According to PET-OMAD-S (machine-learned potential), Cs4Cl3F (Pm-3m) (remark: doubtful: the cell and its end members may not have kept one structure) has a ΔE_mix vs. Fm3̄m CsF and Fm3̄m CsCl of 55.99 meV atom⁻¹.